The complex formed by Be at an interstitial site and Fe at the Ga position (Be_i–Fe_Ga) in hexagonal gallium nitride (charge +2, spin 5/2, about Cs symmetry, nucleus: Ga with 4 N at 1.94 to 1.96 Å, 3.19 Å from the atom with the most spin, mean of 2 alike) was studied in PBEsol on HSE06 geometries (remark: the isotropic part lacks core polarization), where its ⁶⁹Ga isotropic hyperfine coupling equals 10.1 MHz and its axial hyperfine coupling constant b of ⁶⁹Ga (with A∥ = a + 2b) equals 1.41 MHz.